Calculated properties

r2SCAN predicts that K2PbBe2F8 (R-3m) has a ΔHf of -3.21 eV atom⁻¹.